{"formula": "ordered In₀.₅Ga₀.₅P₀.₂₅As₀.₇₅", "sg": "Fmm2, orthorhombic", "case": "neutral arsenic-on-phosphorus antisite, 32-atom cell, from the pure elements", "xc": "r2SCAN+D4", "remark": "doubtful: it includes the strain energy of another functional's geometry", "defect formation energy [eV]": 0.02}
{"formula": "Ti₂Si₂MoC₅", "sg": "R3m, rhombohedral", "case": "neutral titanium-on-silicon antisite (site 2 of 2), 40-atom cell, from the pure elements", "xc": "r2SCAN+SOC", "remark": "doubtful: it includes the strain energy of another functional's geometry", "defect formation energy [eV]": -0.14}